DFT results

Within r2SCAN, rhombohedral Mg₄Pt₂Au [R3̄m] is found to have an interband ε2 (3 eV) of 8.7 and an interband ε2 (5 eV) of 3.6.

Within r2SCAN, orthorhombic Sc₃Ga [Immm] is found to have a field gradient Vzz (Ga) of 1.19 ×10²¹ V/m², a field gradient's asymmetry (Ga) of 0.40, a quadrupole coupling size (Ga) of 4.92 MHz and a highest NQR line (Ga) of 2.52 MHz.